Simulation summary

With HSE06 ΔSCF on r2SCAN geometries, we obtain for an O atom (of a hydroxyl; neighbours Zn at 2.03 Å (which has 3 O), Zn at 2.10 Å (3 O), Zn at 2.10 Å (4 O); H at 1.010 Å; 1.01 Å from the defect) at interstitial H (charge -1; as a hydroxyl; nearest metals Zn at 2.5 Å, Ga at 2.7 Å, Zn at 2.7 Å, In at 2.9 Å and In at 2.9 Å) in amorphous indium gallium zinc oxide with an atomic ratio of In:Ga:Zn = 2:1:3 (remark: a learned potential made the glass; it may ionize in a larger cell; metals trap two of the electrons, and in HSE06 such forms are almost never as stable as charge +1; includes a lasting rearrangement of the glass; without the cell's charged background, about 0.2 eV higher per unit of positive charge) a core-level O 1s binding-energy shift (relative to its element's mean in the defect-free film) of 0.58 eV.
With rev-vdW-DF2, we obtain for SiH₂ on Mo₃Si(110) with Si termination and an O precoverage of 5.9 per nm² (slab area 1.35 × 10⁻¹⁴ cm² per cell) (remark: the layer rearranges into a higher form than its reference, and a lower one may exist) a shortest bond from adsorbate Si to surface Si of 2.40 Å, a shortest bond from adsorbate Si to surface Mo of 2.46 Å, a shortest bond from adsorbate H to surface Mo of 1.81 Å and a longest Si-H bond length within the adsorbate of 1.77 Å.